Computed values

According to LAK on r2SCAN geometries, an In atom (neighbours O at 2.09, 2.19, 2.21, 2.28, 2.29 and 2.30 Å; nearest metal In at 3.22 Å; 4.86 Å from the defect) at an O vacancy (charge +1; the missing O was bonded to 4 In; nearest metals In at 2.1 Å, In at 2.3 Å, In at 2.4 Å, In at 2.4 Å and Zn at 3.3 Å) in amorphous indium-zinc oxide (1:1 In:Zn) (remark: not checked against measurements; a learned potential made the glass; it may ionize in a larger cell; the isotropic part lacks core polarization; this form is never the stable one in HSE06) has an isotropic ¹¹⁵In HFCC of 122 MHz, a ¹¹⁵In A-tensor principal value (smallest by absolute value) of 120 MHz, a second-strongest principal hyperfine coupling to the indium-115 nucleus of 120 MHz and a principal ¹¹⁵In hyperfine coupling constant of greatest magnitude of 127 MHz.
At the r2SCAN+rVV10 level, the reaction Si-O + HF → Si-F + H-O of one molecule with one Si-O bond in amorphous Si42C10O64 cell representing H-free SiOC with 9 at.% C (for one 1.7 Å Si–O bond selected for low transition-state energy, attacked Si coordinated by 3 O and 1 C, leaving O by 2 Si, Si–O–Si angle 125°) (remark: this method missed its lab check on reaction energies; the glass is a bond-switching model) shows a Gibbs energy of reaction ΔrG (25 °C, all partial pressures 1 bar) of -1.35 eV, a Gibbs energy of reaction ΔrG (400 °C, all partial pressures 1 bar) of -0.80 eV and a Gibbs energy of reaction ΔrG (900 °C, all partial pressures 1 bar) of -0.09 eV.
According to ωB97M-V//ωB97X-D3(BJ), the dissociative (e,2e) ionization of gas-phase RuH2(CO)3 to CO⁺ and neutral RuH2(CO)2 (remark: not checked against measurements) has a reaction threshold energy from thermochemistry at 0 K of 15.69 eV.
At the DLPNO-CCSD(T)/CBS//B3LYP-D4 plus ωB97M-V/SMD solvation level, the aqueous cleavage of the Si-Ge bond of SiHF2-GeH3 (a cluster model of SiGe) by HF (3 further explicit waters, etchant at 1 mol/L, associative path) (remark: this method missed its lab check; ωB97M-V's barriers for Ge and SiGe are far above those from measured etch rates) shows an activation free energy at 25 °C (largest rise from the reactants or any earlier minimum) of 70.8 kJ mol⁻¹ and a log10 of the per-bond transition state theory rate in s⁻¹ at 25 °C in 1 M etchant of 0.4.
At the r²SCAN level, a-In-Ga-O (In:Ga = 2:1) containing an H_i defect (EF = E_CBM, μ = ½E(H2)) (remark: a learned potential made the glass; not checked against measurements) shows a site-to-site variation (standard deviation) of ΔHf for the defect with charge +1 of 0.23 eV and a width (standard deviation) of the distribution of formation energies over sites for charge -1 (hydride centers only at -1) of 0.29 eV.
At the ωB97X-D3(BJ) level, the transition state of the gas-phase protolysis CoCp(CO)2 + HI → CoI(CO)2 + CpH (triplet pathway) shows an incipient H–C bond distance of 1.77 Å and a MBO(H···C) for the bond being formed of 0.18.
At the r²SCAN level, a Si dangling bond (backed by three Si, a centre of the Pb family) near the interface of (110)-oriented Si with a HfO2/SiO2 stack on top (0.8 Å into the Si from interface 1, the upper (110) face of Si against SiO2, Fermi level at the VBM of Si, against H2 molecules) (remark: one site in one model; not checked against measurements) shows a defect formation energy with the hydrogen-passivated site as the starting structure, charge +1 of 1.13 eV, a defect formation energy with the hydrogen-passivated site as the starting structure, charge 0 of 1.09 eV and a defect formation energy with the hydrogen-passivated site as the starting structure, charge -1 of 1.74 eV.
At the r²SCAN level, an O atom (bonded to 4 In at 2.12 to 2.47 Å) in amorphous In2O3 (sample 2, generated by quenching, no defect introduced) (remark: such values missed their lab check; a learned potential made the glass) shows a nuclear quadrupole coupling constant C_Q of ¹⁷O of 3.00 MHz and an asymmetry ηQ of the quadrupole coupling tensor of 0.61.
At the r2SCAN+rVV10 with HSE06 band edges level, a Mn dopant on a Mo site (MnMo) in 2H-moly disulfide (remark: less sure for a partly filled d or f shell; a charge may not be stable; this method missed its lab check) shows a double acceptor level (−/2−) above Ev of 1.40 eV and a double acceptor level (−/2−) below Ec of 0.08 eV.
According to r2SCAN+rVV10 on r2SCAN geometries, one impact of a neutral 5 eV H atom on Si(100)-(2×1) surface with all dimers doubly occupied by Br (one per dimer atom) (incident along the normal, aimed at a point 0.1 Å from the highest Si atom, on a line that passes 0.77 Å from Br 2.1 Å above the top and 0.10 Å from Si at the top, slab at 0 K, at the moment of the greatest force on the projectile) (remark: not checked against measurements; one trajectory, not a mean) has an E_pot relative to the resting slab plus the isolated projectile of 3.99 eV.
According to HISS, Re on Si's site in beta-Si3N4 in P63/m (net spin 1 μB at charge +2 and 2 μB at charge +1) has a ΔQ (+2/+1) of 2.02 amu^½ Å and a largest single-atom relaxation between charge states +2 and +1 of 0.12 Å.
At the PBEsol on rescaled r2SCAN geometries level, cleavage through a sheet of Ta on Al sites in the (111) plane of Al in Fm-3m (3.63 Ta per nm² or 1 per 4 primitive cells of the plane, neutral cell, cut between atomic planes 2.30 Å apart) (remark: the same calculation in r2SCAN missed its lab check) shows a segregation energy per Ta atom from the bulk to the relaxed fracture surface (negative for an embrittler) of 0.53 eV and a change in relaxed work of separation ΔW_sep/W_sep,0 relative to the pure crystal of 15.5 %.